DFT results

Within PET-MAD-S 1.6 (machine-learned potential), a neutral germanium vacancy (site 1 of 9) in Ge9Si (R3m, No. 160) (Si-rich environment, 30 atoms per supercell) is found to have a formation enthalpy of 2.74 eV.
A neutral N vacancy in rock-salt HfN (Fm-3m) (32-atom cell, Hf-rich) was studied in DFT-LDA, where its formation enthalpy equals -0.35 eV.